We ran PBEsol on CdPtH6 [R-3] and found that its V/N is 8.9 Å³ per atom.
When phenacite-type germanium nitride (+1.5% uniaxial strain along [1-100]) is calculated with PBEsol, the V/N is 12.5 Å³ per atom.
We ran PBEsol on KCaZrTaO6 [F-43m] (remark: doubtful) and found that its directionally averaged hole effective mass (harmonic mean) is 1.380 mₑ.
When Zr4TaNbMo2N8 [Fmm2] (+2% biaxial strain in the (001) plane) is calculated with PBE, the DOS within ~0.4 eV of EF is 0.353 states/eV per atom.
When In2AlPAs2 [Cm] is calculated with PBE, the V/N is 26.3 Å³ per atom.
We ran GFN1-xTB (tight binding) on Al4PAs3 [Amm2] and found that its V/N is 21.5 Å³ per atom.
Measurements on HfO2 (phase not stated) find a smallest direct gap of 5.9 eV. We ran PBE on rutile HfO2 [P42/mnm] and found that its theoretical min. direct gap is 3.856 eV.
When InGa2AlAs4 [R3m] is calculated with r2SCAN, the E_f is -0.46 eV/atom.
Experiment gives Si (R-3) a bulk modulus of 108 GPa (Si-XII (r8), pressure derivative fixed at 5, compression). When silicon-XII is calculated with LDA, the bulk modulus is 90 GPa.
Experimentally, unstrained ZrV2 (Fd-3m) has a density of 6.4 g/cm³. When C15 ZrV2 [Fd-3m] (-2.4% biaxial strain in the (001) plane) is calculated with r2SCAN, the calculated density is 6.505 g/cc, the mean nearest-neighbor separation is 2.684 angstrom, the d_min(Zr–first shell) is 2.989 angstrom, the longest Zr bond length in the first coordination shell is 3.179 angstrom and the out-of-plane strain normal to (001) is 4.834 %.
We ran r2SCAN on LaH2F [P6/mmm] and found that its bulk modulus is 58 GPa.
We ran HSE06 on HfPtSe4 [P2/m] (remark: doubtful) and found that its theoretical min. direct gap is 1.262 eV.
When marcasite-type osmium diantimonide is calculated with PBE (remark: without LO-TO splitting), the highest phonon wavenumber at q = 0 (without LO–TO splitting) is 225 cm⁻¹.
We ran HSEsol on MnAl2Te4 [I-42m] (+1.8% shear strain between [001] and [100]) and found that its theoretical electronic band gap is 1.87 eV.
When Hg2Cd3S4Se [R3m] is calculated with PET-MAD-S 1.6 (machine-learned potential), the wavenumber of the lowest-lying optical phonon at the Brillouin zone centre (negative if imaginary) is 19.62 cm⁻¹.
We ran LDA on vacancy-ordered double perovskite rubidium hexabromostannate and found that its E_f is -1.65 eV/atom.
We ran r2SCAN on KNa2SbI6 [P4/m] and found that its directionally averaged hole effective mass (harmonic mean) is 0.635 mₑ.
When Pd2LiBi [P4/mmm] (P4/mmm order with 33% unlike pairs) is calculated with PBEsol, the DOS within ~0.4 eV of EF is 0.442 states/eV per atom and the total energy with respect to the Fm-3m-ordered phase is 121.3 meV atom⁻¹.
When Sn2GeSi [Pmm2] (+0.75% biaxial strain in the (100) plane) is calculated with PBEsol, the V/N is 27.9 Å³ per atom.
We ran PBE+D3(BJ) on kyawthuite (bismuth antimonate) (+3.6% shear strain between [010] and [001]) (remark: doubtful) and found that its directionally averaged hole effective mass (harmonic mean) is 3.062 mₑ.
When hcp Ir [P63/mmc] is calculated with revPBE, the DOS within ~0.2 eV of EF is 1.241 states/eV per atom and the Fermi-surface average of vF is 5.104 10⁵ m/s.
We ran PBE on double perovskite Cs2AgAsCl6 [Fm-3m] and found that its static dielectric constant is 17.9.
We ran LAK on Y2MoN2O2 [P-6m2] (at 2.5 GPa) and found that its DOS within ~0.2 eV of EF is 0.129 states/eV per atom, its spin polarization near EF is -5.40 % and its maximum local spin moment is 1.256 μ_B.
When ordered Sc0.5Ga0.5N [R-3m] is calculated with r2SCAN+rVV10, the theoretical electronic band gap is 1.83 eV.